When W3MoSe8 in P-6m2 (P = 8 GPa) is calculated with TASK, the theoretical minimum vertical band gap is 1.646 eV.